Simulation summary

Within DFT-PBEsol, a thin film exposing the (0001) face of Mg3La (roughly 8 angstroms thick) is found to have a WF of 3.29 eV. A neutral Ga-on-As antisite (site 1 of 3) in GaAl5As4Sb2 [P2] (24-atom cell, from the pure elements) was studied in SevenNet-0 (machine-learned potential), where its formation energy E_f equals 1.53 eV. Within r2SCAN+SOC, Si substituting for C in TiNb3CN3 [Pm-3m] (1 in 4) is found to have a mean density of states in a window of roughly ±0.4 eV centred on EF of 0.431 states/eV per atom. Within HSEsol, the (10-10) surface of Bi2SbTe [R-3m] (8.0 Å film) is found to have a calculated bandgap energy of 0.00 eV. Heusler ScPd2Sn [Fm-3m] was studied in DFT-PBEsol, where its formation energy equals -0.91 eV atom⁻¹. Within DFT (LDA), orthorhombic MgNi6As2P2 [Amm2] (remark: doubtful: it includes the strain energy of another functional's geometry) is found to have a formation energy of -0.47 eV atom⁻¹. Within DFT-PBEsol, the (11-20) face of trigonal ScTlGeBr6 [P312] (t_film = 3.5 Å) is found to have a γ_surf of 0.17 J/m2. delta-TiN was studied in vdW-DF3-opt2, where its mean density of states in a window of roughly ±0.4 eV centred on EF equals 0.420 states/eV per atom. The neutral point defect v_Pd in trigonal Pd2NiTe6 [P-31m] (pure-element reservoirs, 27-atom supercell) was studied in PET-OMat-S (machine-learned potential), where its formation energy E_f equals 1.54 eV. Within DFT-PBEsol, tetragonal LaVNiP2 [I-4m2] is found to have a mean density of states in a window of roughly ±0.2 eV centred on EF of 0.850 states/eV per atom, a degree of spin polarisation around EF of 2.48 %, a Voigt–Reuss–Hill shear modulus of 51.72 GPa, a Young's modulus E in the Hill approximation of 133.8 GPa, a c11 of 201.1 GPa and a c12 of 80.69 GPa. Within DFT-HSE06, the neutral point defect F_i in tetragonal ZnTiN2 [I-42d] (calculated in a cell of 40 atoms) (remark: doubtful) is found to have a net spin magnetic moment per cell of 1 μB. Within DFT-HSE06, the point defect Ge_P (site 4 of 8) in monoclinic ordered Ta0.375Nb0.625P [Cm] (site fraction 1/16) is found to have a ΔE_sub of 2.03 eV. Within N12, the (110) surface of PtPdZn4 [C2/m] (13.4 Å film) (remark: doubtful: it includes the strain energy of another functional's geometry) is found to have a γ_surf of 1.34 J/m2. Within DFT-PBEsol, the neutral point defect v_Zr (site 2 of 2) in rhombohedral ZrMoN2 [R-3] (pure-element reservoirs, 48-atom supercell) is found to have a formation energy E_f of 4.61 eV. Within DFT-r2SCAN, tetragonal ZrNbSn [I4/mmm] is found to have a formation energy of -0.47 eV atom⁻¹. monoclinic TaNb2Mo7W [Cm] was studied in MACE-MPA-0 (machine-learned potential), where its formation energy equals -0.09 eV atom⁻¹.